According to r²SCAN, As2CdO7Ra [P-1, no. 2] has an energy above hull of 0.0 meV/atom, a cohesive energy of 4.41 eV/atom, a density of 5.96 g/cm³ and a formation energy with spin-orbit coupling of -1.844 eV/atom.
At the r²SCAN level, Fe2Ga9Sr [P6/mmm, no. 191] (remark: metallic, and in good metals electrons carry most of the heat) shows a bulk over shear modulus of 1.50, a longitudinal sound speed of 4.79 km/s, a transverse sound speed of 2.84 km/s, a mean sound speed of 3.15 km/s, a Debye temperature of 363 K and a minimum lattice thermal conductivity of 0.87 W/(m K).
According to r2SCAN+rVV10, C10H14CdN8O2 [P-1, no. 2] has a mean Bader charge (Cd) of 1.42 e, a mean Bader charge (C) of 1.14 e, a mean Bader charge (O) of -1.25 e, a mean Bader charge (N) of -1.41 e and a mean Bader charge (H) of 0.07 e.
According to r²SCAN, Cu3Pt12Rh [P4/mmm, no. 123] has a nearest neighbours (Pt–Cu) of 2.73 Å, a nearest neighbours (Pt–Pt) of 2.73 Å and a nearest neighbours (Rh–Pt) of 2.74 Å.
According to r²SCAN, Mn2Si5Ta4 [Ibam, no. 72] has a nearest neighbours (Mn–Si) of 2.43 Å, a nearest neighbours (Si–Si) of 2.48 Å and a nearest neighbours (Ta–Si) of 2.51 Å.
According to r²SCAN, rubidium uranyl nitrate [R-3c, no. 167] has a field gradient Vzz (Rb) of -4.08 ×10²¹ V/m², a field gradient's asymmetry (Rb) of 0.00, a quadrupole coupling size (Rb) of 13.2 MHz, a highest NQR line (Rb) of 6.58 MHz, a field gradient Vzz (U) of 106 ×10²¹ V/m² and a field gradient's asymmetry (U) of 0.00.
At the r²SCAN level, IrNi [P4/nmm, no. 129] shows a largest spin moment within a sphere of 0.77 μB.
According to r2SCAN+rVV10, C3H8ClNO2 [P2_1/c, no. 14] has an electrons per atom (filled shells, C 2p) of 2.5, a band centre from the valence band top (filled shells, C 2p) of -5.37 eV, an electrons per atom (filled shells, H 1s) of 0.6, a band centre from the valence band top (filled shells, H 1s) of -5.71 eV, an electrons per atom (filled shells, O 2p) of 4.4 and a band centre from the valence band top (filled shells, O 2p) of -3.84 eV.
According to r²SCAN, Ba3ScZn4 [P4/mmm, no. 123] has a volume of 28.9 Å³/atom.
At the r²SCAN level, AgBaF6 [P-1, no. 2] shows an electron density of states mass of 9.8 m_e, an effective density of conduction states at 300 K of 7.7e+20 per cm³, a distance to the next conduction band of its spin of 0.29 eV, a hole mass of 25 m_e, a hole density of states mass of 21 m_e and an effective density of valence states at 300 K of 2.4e+21 per cm³.
According to r2SCAN+rVV10, Br2LaO2Pr [P4mm, no. 99] has a distance to the next valence band of 0.00 eV.
At the r²SCAN level, AcAl3Zn [I4mm, no. 107] shows an interband ε2 (3 eV) of 23 and an interband ε2 (5 eV) of 4.7.